{"formula": "Ga4Te2SeS", "case": "sheet", "xc": "DFT (LDA)", "remark": "doubtful", "ionization potential (IP) [eV]": 5.7}
{"formula": "Hf3S5Te", "case": "2D form", "xc": "DFT-PBE", "ionization potential (IP) [eV]": 5.8}
{"formula": "Sb2SeTe2", "case": "sheet", "xc": "HSE06@PBE", "ionization potential (IP) [eV]": 5.2}
{"formula": "GeSb2Se2Te2", "case": "2D form, uniaxial Δa/a0 = +0.75%, with a the shortest lattice vector", "xc": "r2SCAN+SOC", "remark": "doubtful", "ionization potential (IP) [eV]": 6.0}
{"formula": "MoSSe", "case": "sheet, -0.75% uniaxial strain in its plane, at right angles to a shortest lattice vector", "xc": "DFT-PBE", "remark": "doubtful", "ionization potential (IP) [eV]": 6.0}
{"formula": "ordered SnS1.25Se0.75", "case": "2D form", "xc": "hybrid DFT (HSE06)", "remark": "doubtful", "ionization potential (IP) [eV]": 6.6}
{"formula": "ordered GaSe0.5S0.5", "case": "2D form, uniaxially strained by +2% along a shortest lattice vector, transverse dimensions unchanged", "xc": "PW91", "remark": "doubtful", "ionization potential (IP) [eV]": 5.9}
{"formula": "HfZr2Se6", "case": "2D form", "xc": "DFT (LDA)", "ionization potential (IP) [eV]": 5.6}
{"formula": "W3MoS7Te", "case": "sheet", "xc": "DFT (r2SCAN)", "remark": "doubtful", "ionization potential (IP) [eV]": 5.4}
{"formula": "SnBiSbSe4", "case": "2D form", "xc": "HSE03", "remark": "doubtful", "ionization potential (IP) [eV]": 5.7}
{"formula": "P", "case": "2D form", "xc": "DFT (LDA)", "ionization potential (IP) [eV]": 5.0}
{"formula": "MoTe2", "case": "2D form", "xc": "hybrid DFT (HSE06)", "ionization potential (IP) [eV]": 5.2}
{"formula": "WSe2", "case": "sheet", "xc": "hybrid DFT (HSE06)", "ionization potential (IP) [eV]": 5.5}
{"formula": "ordered W0.5Mo0.5Se2", "case": "2D form, +2.25% in-plane uniaxial strain perpendicular to the shortest lattice vector", "xc": "SCAN", "ionization potential (IP) [eV]": 5.5}
{"formula": "SnO", "case": "2D form", "xc": "DFT-PBE", "ionization potential (IP) [eV]": 5.4}
{"formula": "GeSb2Te4", "case": "sheet", "xc": "PW91", "ionization potential (IP) [eV]": 4.9}
{"formula": "MgSnS2", "case": "2D form, uniaxial Δa/a0 = +2%, with a the shortest lattice vector", "xc": "HSE06@PBE", "remark": "doubtful", "ionization potential (IP) [eV]": 6.6}
{"formula": "In6Se5S", "case": "2D form", "xc": "DFT (r2SCAN)", "ionization potential (IP) [eV]": 6.2}
{"formula": "WS2", "case": "2D form", "xc": "DFT-PBEsol", "ionization potential (IP) [eV]": 5.7}
{"formula": "GeMoTe3", "case": "2D form", "xc": "DFT-PBE", "remark": "not the ground state; doubtful: a missing or small moment may come from starting with too little spin, or none", "ionization potential (IP) [eV]": 4.5}
{"formula": "CdInAlS4", "case": "2D form", "xc": "DFT-PBE", "remark": "doubtful", "ionization potential (IP) [eV]": 5.3}
{"formula": "HfS2", "case": "2D form, +1.5% in-plane biaxial strain", "xc": "DFT-PBEsol", "ionization potential (IP) [eV]": 6.4}
{"formula": "TiZr2S6", "case": "2D form, -2.4% in-plane uniaxial strain perpendicular to the shortest lattice vector", "xc": "DFT-PBEsol", "ionization potential (IP) [eV]": 6.0}
{"formula": "HfSnSSe3", "case": "2D form", "xc": "DFT (r2SCAN)", "ionization potential (IP) [eV]": 6.3}